DFT results

* In4NbMoS4 [P-6m2]: DFT-r2SCAN lowest plasma frequency ω_p along any direction 1.31 eV, largest principal value of the plasma frequency tensor 6.73 eV, RMS Fermi velocity v_F,rms 7.37 10⁵ m/s, ρλ product 15.7 10⁻¹⁶ Ω m², (ρλ)_min (best transport axis) 11.2 10⁻¹⁶ Ω m², resistivity scaling figure of merit ρ_0 × λ (worst axis) 80.0 10⁻¹⁶ Ω m²